Computed values

Formula; Case; Functional; Remark; Core-level C 1s binding-energy shift (relative to C bonded to 3 H and N in gaseous Sn(iPr)(NMe2)3) [eV]
α-cristobalite SiO2(101) with 4.9 single silanols per nm²; "C atom (in C9H27N3Sn; bonded to 3 H and N; one of 6 alike) of reacted Sn(iPr)(NMe2)3 (turned into C9H27N3Sn (with H2 from the slab, on O)), coverage 0.61 per nm²"; PBEsol ΔSCF on r2SCAN+rVV10 geometries; "not checked against measurements; other products may be lower"; 0.80